According to r²SCAN+rVV10, the reaction O-H* + Mo(NMe2)4 → O-Mo(NMe2)3* + HNMe2 (Mo(NMe2)4 = tetrakis(dimethylamido)molybdenum) on model SiOCH: methylated a-SiO2, 2.8 Si-CH3 nm⁻², 1.4 OH nm⁻² (slab cell with a surface area of 1.45 nm²) (remark: one patch of a glass that a learned potential made; the slab may have a lower form) has a Bader net atomic charge of the reacting O at the saddle point of -1.54 e, a Bader net atomic charge of the reacting H at the saddle point of 0.59 e, a Bader net atomic charge of the reacting Mo at the saddle point of 1.87 e and a Bader net atomic charge of the reacting N at the saddle point of -1.17 e.